formula; space group; case; theory; remark; result
WO3; Pm-3m; Pt substituting for W, 11.1% Pt; SCAN+rVV10; -; "net magnetic moment of the simulation cell (spin only) 0.002 Bohr magnetons; maximum spin magnetic moment on a single atom 0.000 Bohr magnetons"
tetragonal Cl2FRb; P4/mmm; (110)-oriented surface, 16.8 Å film; r²SCAN; -; E_vac − E_CBM 3.7 eV
trigonal TiTa5Al2C4 (titanium tantalum aluminum carbide); P-3m1; Si_C (next to 3 Ta and 3 Ti), 25% Si; PBEsol+DMFT; -; "largest persistent d-electron local moment in the paramagnet 0.080 Bohr magnetons; highest instantaneous on-site magnetic moment of the d electrons 1.560 Bohr magnetons"
hexagonal Y2RhSi3 (yttrium rhodium silicide); P63/mmc; Lu_Y (next to 12 Si), 1 in 8; HSE; doubtful: it includes the strain energy of another functional's geometry; ΔE_sub 0.3 eV